crystal & space group & system & theory & remark & result \\
\hline
single-layer HfS$_{2}$ capped with an oppositely oriented MgCl$_{2}$ monolayer in the AbC AcB arrangement & - & anion positions in capital letters, lowest plane first, strained to remove the lattice mismatch & LDA & not checked against measurements & calculated band gap 0.96 eV \\
the gas-phase addition OsO4 + H2S → OsO3(OH)(SH) & - & - & ωB97M-V//ωB97X-D3(BJ) & - & κ$_{Eck}$ at 100 °C for the highest-lying TS 6.2; κ$_{Eck}$ at 200 °C for the highest-lying TS 2.8; κ$_{Eck}$ at 300 °C for the highest-lying TS 2; κ$_{Eck}$ at 400 °C for the highest-lying TS 1.6 \\
Aurivillius-phase SBT & Cmc2$_{1}$, no. 36 & Co interstitial ($\mathrm{Co_{i}}$) & r2SCAN with HSE06 band edges & a lower state may be missing; less sure for a partly filled d or f shell; a charge may not be stable; the host's gap is unsure & (+/−) level relative to the valence band maximum 3.74 eV; (+/−) level's depth below the conduction band minimum 0.02 eV \\
monoclinic HfO2 & P21/c & Lu on Hf's site next to a vacancy of O, on the O site with 3 Hf neighbours at a mean 2.08 Å, net spin 0 μB at charge -1 and 1 μB at charge -2 & HSE06 & the pair isn't bound at some charges; from an extrapolated curve; such barriers missed their lab check, and real ones can be far lower & Marcus-theory energy barrier to electron capture, initial charge -1 0.14 eV \\